Calculated properties

amorphous oxide with a metal composition of In:Ga:Zn = 1:4:1, O atom (bonded to 3 Ga; 2.82 Å from the defect) at an O vacancy with one H 2.6 Å away (charge -1; as H on metal; the missing O was bonded to 1 In and 2 Ga; the metals nearest to the vacant site are Ga at 1.4 Å, In at 1.9 Å, Ga at 2.1 Å, Zn at 3.1 Å and Ga at 3.4 Å)
functional: LAK on r2SCAN geometries
remark: such values missed their lab check; a learned potential made the glass; metals trap two of the electrons, and in HSE06 such forms are almost never as stable as charge +1
quadrupole coupling C_Q of ¹⁷O: 4.52 MHz